Simulation summary

[ωB97X-D3(BJ)] gaseous BMe3(NCMe), name: (acetonitrile)trimethylboron: center-to-ligand B-C separation = 1.620 Å, r(B-N) = 1.666 Å, angle subtended at B by two C atoms = 114 degrees, C–B–N angle = 104 degrees
[RPBE on rescaled rev-vdW-DF2 geometries] subsurface O interstitial in NiAl(110) (Al/Ni termination), the most weakly bound atom of an adsorbed layer of 5.7 O atoms/nm² (4 per cell), with the others left on the surface, most stable site 2.15 to 4.3 Å deep (remark: the same calculation in rev-vdW-DF2 missed its lab check on pure metals; reference state: metastable, as a structure with another adatom moved lies lower): ΔE vs. O(ads) = 2.35 eV
[HSE06] 4H-SiC, H-Cl pair (Hᵢ–Cl_C), 4H polytype, charge +1, spin 1/2, on the quasi-cubic site of C, about C1 symmetry, nucleus: Si with 3 C at 1.83 Å, 1 Cl at 2.51 Å and 2 Si at 2.61 to 2.62 Å, with the most spin (remark: the isotropic part lacks core polarization): Si-29 contact hyperfine constant = -134 MHz, ²⁹Si dipolar hyperfine coupling T (A∥ = a_iso + 2T) = -50.3 MHz
[rev-vdW-DF2] NbI₃ (P6₃/mcm, No. 193) (remark: has imaginary modes; open d shells are described poorly without a U): minimum I-Nb distance = 2.842 Å, closest Nb–Nb separation = 3.135 Å
[harmonic transition-state theory on optB88-vdW//rev-vdW-DF2] the reaction WO2Cl2* + Si* → WO2Cl* + SiCl* on W(110) (remark: the same calculation in rev-vdW-DF2 missed its lab check on barriers; a pose with a barely broken bond is lower): log10 of the forward rate constant in s⁻¹ at 200 °C, per site at unit coverages = 6.7, log10 of the forward rate constant in s⁻¹ at 300 °C, per site at unit coverages = 7.8, log10 of the forward rate constant in s⁻¹ at 400 °C, per site at unit coverages = 8.5
[RPBE//rev-vdW-DF2] SiH3 adsorbed on Si-terminated Mo5Si3(110) (remark: the same calculation in rev-vdW-DF2 missed its lab check): formation energy referenced to gas-phase SiH₄ and H₂ = -0.81 eV
[optB88-vdW//rev-vdW-DF2] TaF₃* + NH₂* formation from Ta(NH₂)F₃* on the (10-11) plane of ε-TaN with a terminating N layer (remark: the same calculation in rev-vdW-DF2 missed its lab check): activation barrier relative to the adsorbed reactant = 0.70 eV
[RPBE//rev-vdW-DF2] splitting of CHCHC* into C₂H₂* and C* on Al-terminated θ-CuAl₂(001): activation barrier relative to the adsorbed reactant = 1.24 eV